## CH5MnO4P [Pnma]
r²SCAN+rVV10 results
nearest neighbours (H–O): 0.97 Å
nearest neighbours (H–C): 1.09 Å
nearest neighbours (P–O): 1.51 Å
nearest neighbours (Mn–O): 2.11 Å

## La-Ru-Ag compound La3RuAg2 [P2/m]
r²SCAN results
nearest neighbours (La–Ru): 2.97 Å
nearest neighbours (La–Ag): 3.18 Å